Computed values

r²SCAN predicts that hexagonal MoRh7 in #187 has a density ρ of 12.20 g cm⁻³, a cohesive energy (E_coh) of 5.57 eV/atom and a DOS(E_F) of 1.26 per eV per atom.